{"compound": "gas-phase DEA pathway from InH2(NH3) to H plus an InH(NH3)⁻ ion consisting of weakly bound subunits", "method": "B2GP-PLYP-D3(BJ)//ωB97X-D3(BJ)", "remark": "not checked against measurements", "Eth (thermochemical, 0 K) [eV]": 1.49}
{"compound": "CeO2", "space_group": "Fm-3m", "system": "fluorite-type structure, in shear on (111) along [11-2], other stresses relaxed", "method": "r2SCAN meta-GGA", "strain energy at 1.4% shear strain [meV/atom]": 0.7, "strain energy at 3.5% shear strain [meV/atom]": 4.4, "strain energy at 7% shear strain [meV/atom]": 17.4, "strain energy at 10.5% shear strain [meV/atom]": 38.0, "strain energy at 14% shear strain [meV/atom]": 65.3, "strain energy at 17.5% shear strain [meV/atom]": 98.3}
{"compound": "low-density amorphous InGaZnO4 (5.24 g/cm³)", "system": "In atom (with a share of the trapped electrons; neighbours O at 2.06 and 2.15 Å; H at 1.89 Å; nearest metal In at 2.76 Å; 1.55 Å from the defect) at an O vacancy holding one H (charge -1; as H on metal; the missing O was bonded to 2 In and 2 Zn; nearest metals In at 1.5 Å, In at 2.1 Å, Zn at 2.5 Å, Zn at 2.6 Å and Ga at 3.9 Å)", "method": "r2SCAN meta-GGA", "remark": "a learned potential made the glass; metals trap two of the electrons, and in HSE06 such forms are almost never as stable as charge +1", "change in s-orbital occupation in the atomic sphere relative to the same atom in the defect-free structure": 0.13}
{"compound": "CoSi2", "space_group": "Fm-3m", "system": "freestanding 0.71 nm (100) film, 5 atomic layers, both faces Si-terminated, with 7.1 N atoms/nm² adsorbed in an ordered layer on the top face", "method": "RPBE on rescaled r2SCAN geometries", "remark": "not checked against measurements", "E_ads per N atom (vs. ½ N2, negative = exothermic, ZPE excluded) [eV]": -0.42}
{"compound": "4H-CSi", "space_group": "P63mc", "system": "C-site vacancy (V_C), 4H polytype, charge +1, spin 1/2, on the quasi-cubic site of C, about Cs symmetry, nucleus: Si with 4 C at 1.88 to 1.90 Å, 3.03 Å from the atom with the most spin, mean of 2 alike", "method": "PBEsol on HSE06 geometries", "local spin population from Voronoi analysis [electrons]": 0.011}
{"compound": "Al3Sc(111) slab with one Si atom substituted at the Sc site 0.2 Å below its Al/Sc-terminated surface", "method": "rev-vdW-DF2", "Δz of Si from the topmost clean-surface atoms (positive outward) [Å]": -0.14, "off-site relaxation distance of silicon [Å]": 0.57, "shortest d(Si–Al) [Å]": 2.56, "Bader charge on Si [e]": -1.38, "maximum host-atom displacement [Å]": 0.18}
{"compound": "one Bi atom on free-standing monolayer 1H-MoS2 with two S vacancies, one in each face and as close as they can be", "method": "HSE06+rVV10 on r2SCAN+rVV10 geometries", "remark": "not checked against measurements", "activation energy for penetration of the sheet from the site where it lands [eV]": 3.71}
{"compound": "amorphous Ga-Zn oxide (Ga:Zn = 1:5)", "system": "hydroxyl's O at interstitial H (charge +1)", "method": "LAK on r2SCAN geometries", "remark": "such values missed their lab check; a learned potential made the glass; some sites include a lasting rearrangement of the glass", "mean abs(C_Q) of ¹⁷O over 8 sites [MHz]": 6.10, "minimum absolute nuclear quadrupole coupling constant C_Q of oxygen-17 among 8 sites [MHz]": 4.61, "maximum magnitude of the ¹⁷O quadrupolar coupling constant C_Q over 8 sites [MHz]": 6.97, "1σ dispersion in the magnitude of C_Q (e²qQ/h) for ¹⁷O over 8 sites [MHz]": 0.96}
{"compound": "P42/nmc tetragonal HfO2 containing 6.25% lutetium and 6.25% niobium on the metal sites", "system": "stress-free, one quasi-random Hf28Lu2Nb2O64 cell", "method": "r2SCAN+rVV10", "remark": "the tetragonal cell is distorted, and is tetragonal only on average", "Lu effective coordination number": 7.4, "mean bond distance of Lu to its bonded neighbours [Å]": 2.271, "Hf effective coordination number": 6.6, "mean bond distance of Hf to its bonded neighbours [Å]": 2.134, "Nb effective coordination number": 4.5, "mean bond distance of Nb to its bonded neighbours [Å]": 1.928}
{"compound": "gaseous WHF2⁺", "system": "triplet, cation of: difluorohydridotungsten", "method": "B2GP-PLYP-D3(BJ)//ωB97X-D3(BJ)", "remark": "the singlet is spin-contaminated, so the true gap is probably about twice this", "ΔE_elec(singlet − triplet) [eV]": 0.36}
{"compound": "decomposition of surface-bound CF4 to surface-bound CF3 and fluorine adatom on Cu(111)", "method": "harmonic transition-state theory on optB88-vdW//rev-vdW-DF2", "remark": "the same calculation in rev-vdW-DF2 missed its lab check on barriers", "log10 of the forward rate constant in s⁻¹ at 200 °C": -4.3, "log10 of the forward rate constant in s⁻¹ at 300 °C": -1.2, "log10 of the forward rate constant in s⁻¹ at 400 °C": 1.1, "log₁₀(k_−1/s⁻¹), reverse step, per site with θ = 1 for each reacting adsorbate, T = 300 °C": -0.3, "base-10 logarithm of the reactive sticking coefficient at 300 °C": -14.3}
{"compound": "Mg in place of Al at the 180° domain wall on (10-10) in wurtzite AlN", "system": "the zigzag inversion boundary IDB*, charge -1, one defect per 93 Å² of wall", "method": "r2SCAN on r2SCAN+rVV10 geometries", "remark": "not checked against measurements; uncorrected for its images' field, which can attract the wall", "E_bind (defect–wall, positive when attractive) [eV]": 0.078, "absolute energy difference between the two domains [eV]": 0.000}
{"compound": "the fcc Cu(111) / hcp Ru(0001) junction", "system": "the lowest in energy of 3 small samples, listed from the bottom up, matched at 13:12 surface cells, strained by up to 1.4%, each crystal's close-packed rows turned from the last one's by 16°, with about 25% of the atoms exchanged at random between the two interfacial planes", "method": "DFT (PBEsol)", "remark": "the same calculation in r2SCAN missed its lab check; the mixing is imposed, and needn't be stable", "work of adhesion Wad of the Cu (lower)/Ru (upper) interface, including the energy of unmixing [J/m²]": 3.12}
{"compound": "a-SiO2 with 4.1 F/nm²", "system": "reaction Mo(CO)6 → Mo(CO)5* + CO, 1.45 nm² cell, gas at 10 Pa", "method": "transition-state theory on HSE06-D3(BJ)//r2SCAN+rVV10", "remark": "r2SCAN+rVV10 missed its lab check on sticking probabilities; one patch of a glass that a learned potential made; the saddle may be that of another motion; the slab has a lower form", "kB T² d ln k/dT for the reaction from the adsorbed state at 250 °C [eV]": 1.57, "base-10 logarithm of the unimolecular rate constant from the adsorbed state in s⁻¹ at 250 °C": -0.8, "log10 of the back-reaction rate constant in s⁻¹ at 250 °C": 10.9, "log10 γ (γ = reaction probability per collision) at 250 °C": -11.9}
{"compound": "monoclinic (P21/c) HfO2 with La on 6.25% of the cation sites and Ta on 6.25% of the cation sites", "system": "stress-free, one quasi-random Hf28La2Ta2O64 cell", "method": "DFT-LDA", "mean strain-clamped static permittivity, electronic plus ionic": 18.8, "smallest eigenvalue of the static εr tensor at zero strain change": 15.2, "intermediate principal static κ at fixed strain": 19.7, "largest principal low-frequency dielectric constant, clamped (fixed strain)": 21.6}
{"compound": "reaction Ti(NH2)CpCl2* → Ti(NH2)CpCl* + Cl* on N/Ti-terminated TiN(100)", "method": "rev-vdW-DF2", "remark": "this method missed its lab check", "barrier height from the adsorbed reactant to the transition state [eV]": 0.15}
{"compound": "a C dangling bond (backed by three Si) near the interface of SiO2 on the polar faces of 4H-SiC", "system": "0.8 Å into the 4H-SiC from interface 2, the C face, (000-1), of 4H-SiC against SiO2, total charge -1, reaction: C-H + H in a bond of the channel → bare C + H2", "method": "HSE06 hybrid DFT", "remark": "one path at one site in one model; the bonds that change differ from those named; an end point may not be fully relaxed; more than one step, with one saddle converged; this method missed its lab check", "energy of the transition state relative to the neutral dangling bond alone, H2 in the gas and an electron at the conduction edge of 4H-SiC [eV]": 1.50}
{"compound": "amorphous InGaZnO_x (In/Ga/Zn molar ratio 10/1/1)", "system": "O atom (bonded to 4 In; 3.34 Å from the defect) at an O vacancy (charge 0; the missing O was bonded to 3 In; nearest metals In at 1.9 Å, In at 2.0 Å, In at 2.3 Å, In at 3.5 Å and In at 3.8 Å)", "method": "r2SCAN meta-GGA", "remark": "not checked against measurements; a learned potential made the glass; it may ionize in a larger cell; with the core hole its sign may differ", "O 1s binding energy shift without final-state effects, relative to the O average in the defect-free film [eV]": -0.11, "initial-state oxygen 1s core-electron binding energy minus that of the same atom without the defect [eV]": 0.18}
{"compound": "gaseous AlMe(NH3)", "system": "name: ammine(methyl)aluminium", "method": "ωB97M-V//ωB97X-D3(BJ)", "remark": "not checked against measurements", "vertical ionization energy [eV]": 6.57, "adiabatic IE [eV]": 6.32}
{"compound": "amorphous In-Ga-Zn oxide (In:Ga:Zn = 1:3:2)", "system": "O vacancy (charge +1; the missing O was bonded to 3 In and 1 Ga; nearest metals Ga at 1.8 Å, In at 2.4 Å, In at 2.5 Å, In at 2.6 Å and Zn at 3.0 Å)", "method": "HSE06 on r2SCAN geometries", "remark": "not checked against measurements; a learned potential made the glass; this form is never the stable one in HSE06", "square root of the second central moment of the full EPR spectrum due to In, Ga and H hyperfine interactions [mT]": 85.6, "overall ESR hyperfine broadening from In, Ga and H nuclei (standard deviation σ, single dominant nucleus excluded) [mT]": 33.3, "participation ratio P of the spin distribution (~170-atom cell, whole cell = 1)": 0.038}
{"compound": "the gas-phase reaction InMe2(OiPr) → InMe2(OH) + propene", "method": "ωB97M(2)//PBE0-D3(BJ)", "remark": "not checked against measurements", "reaction enthalpy at 298 K [kJ mol⁻¹]": 60.6}
{"compound": "InN", "system": "Si atom occupying a N lattice site (Si_N), with chemical potentials relative to the elements of -2.71 eV for Si and -0.2 eV for N", "method": "r2SCAN with HSE06 band edges", "remark": "an unsure finite-size correction; not checked against measurements", "defect formation energy at the valence band maximum (q = +5) [eV]": 1.75, "defect formation energy at the valence band maximum (q = +4) [eV]": 1.66, "midgap formation energy [eV]": 3.02}
{"compound": "O vacancy with added H near the amorphous SiO2/amorphous InGaZnO4 interface", "system": "3.3 Å into the amorphous InGaZnO4 from interface 1", "method": "r2SCAN meta-GGA", "remark": "one site in one model; includes a wider rearrangement of the stack; a lower structure may be missing; the passivant doesn't stay bonded at the defect; its depth differs with its charge; not checked against measurements", "passivation reaction energy referenced to H2 molecules, with the Fermi level at mid-gap of amorphous InGaZnO4 (negative = exothermic) [eV]": -1.12}
{"compound": "ferroelectric orthorhombic HfO2", "system": "Ti atom occupying a Hf lattice site next to a N atom occupying an O lattice site (Ti_Hf–N_O), in its lowest form at each charge", "method": "r2SCAN meta-GGA", "remark": "not checked against measurements", "P_min (q = +1, EF at VBM), lowest principal value of the elastic dipole tensor Pij (P > 0 for expansion) [eV]": -5.6, "intermediate principal double-force moment of the defect (elastic dipole, positive = expansive), charge +1, Fermi level at the top of the valence band [eV]": -0.9, "maximum eigenvalue of the elastic dipole tensor Pij for q = +1 and EF = E_VBM (positive = expansive) [eV]": 3.1}
{"compound": "Co(NH3)3(OH)(H2O)2²⁺ (aq)", "system": "octahedral, singlet", "method": "B3LYP-D4/C-PCM with no outer waters", "shortest bond length from Co to ammonia [Å]": 1.928, "longest bond length from Co to ammonia [Å]": 1.977, "Co–O(hydroxide) bond distance [Å]": 1.874, "Co–Ow bond distance [Å]": 1.986}
{"compound": "the gas-phase reaction Cu(dmap)2 → CuH(dmap) + CH3N(CH3)CH2C(CH3)O", "system": "dmap: 1-dimethylamino-2-propoxide", "method": "rev-vdW-DF2//PBE0-D3(BJ)", "remark": "not checked against measurements", "reaction enthalpy at 298 K [kJ mol⁻¹]": 175.2}
{"compound": "freestanding (100)-oriented tetragonal Hf0.5Zr0.5O2 (P42/nmc) thin film with a thickness of 8 cation layers", "system": "indexed on a 3.6 × 3.6 × 5.2 Å cell, Hf and Zr in alternate planes, with 3 H2O taken up on each face per 37 Å² cell", "method": "r2SCAN+rVV10", "remark": "the same calculation in HSE06 missed its lab check; it may have no barrier to the lower form; some molecules are loosely bound and turn easily; sensitive to the arrangement of H; only metastable; the k-mesh can miss a band edge", "ionisation potential from the bulk valence band maximum averaged over the two faces [eV]": 6.63}
{"compound": "NH2/NH-terminated β-Si3N4(0001) with 6.0 NH2 nm⁻² and 6.0 NH nm⁻²", "system": "C atom (in C2H6Al; bonded to 3 H and Al; one of 2 alike) of the adsorbed product of the step N-H* + AlMe3 → N-AlMe2* + CH4, coverage 0.67 per nm²", "method": "HSE06 ΔSCF on r2SCAN+rVV10 geometries", "remark": "its lab check passed, but had no case like this; the product may have lower forms", "binding energy Eb of the carbon 1s level with respect to the vacuum level of the surface without adsorbates (calibrated to one measured line) [eV]": 286.86}
{"compound": "Br substituting for one Nb atom at a depth of 3.3 Å in Si-terminated NbSi2(10-12)", "system": "Br relaxes off the site", "method": "r2SCAN+rVV10 on rescaled rev-vdW-DF2 geometries", "remark": "the same calculation in rev-vdW-DF2 missed its lab check on pure metals; a host atom moved far off its site; metastable, as a structure with a displaced host atom lies over 1 eV lower", "E_sub (Br from HBr(g) − ½H2(g), Nb to Nb(s)) [eV]": 5.81}
{"compound": "clean Ru(0001) surface", "system": "reaction RuO4 → RuO3* + O* at a full inhibitor layer of butylphosphonic acid (bound by BuPO3H2 → PC4H10O3* + ½ H2; 5.7 per nm²), less one molecule per cell,, 1.57 nm² cell", "method": "rev-vdW-DF2//r2SCAN+rVV10", "remark": "not checked against measurements; other bonds change too; the reference layer relaxed to a lower form", "reaction energy to the adsorbed products, relative to the separated reactants [eV]": -3.95}
{"compound": "parallel-stacked bilayer InSe in the AbbA BccB configuration", "system": "at +2% biaxial strain, sites lettered from the bottom, anions in capitals", "method": "optB86b-vdW", "remark": "not checked against measurements", "calculated bandgap [eV]": 0.73}
{"compound": "gas-phase fragmentation of the ZrOI2⁻ anion to ZrI2⁻ and atomic oxygen", "method": "ωB97M-V//ωB97X-D3(BJ)", "remark": "not checked against measurements; a ground state's spin is unsure", "dissociation energy D_0 [eV]": 8.12}